Calculations on 3R-CuRhO2 with PBEsol yield a hole mass (harmonic mean over directions) of 2.036 m_e.

With PBE, we obtain for indium aluminum nitride (InAlN2) (space group R3m, #160) (under biaxial strain of -3% in the (0001) plane) a hole mass (harmonic mean over directions) of 0.348 m_e.

With revTPSS, we obtain for In2AlP2Sb (space group I-4m2, #119) a hole mass (harmonic mean over directions) of 0.144 m_e.

Calculations on hexagonal Na3Sb (space group P63/mmc) (+1% biaxial strain in the (0001) plane) with r²SCAN yield a hole mass (harmonic mean over directions) of 0.347 m_e, an energy relative to the unstrained cell of 0.817 meV/atom and a mean in-plane stress, positive in tension of 0.523 GPa.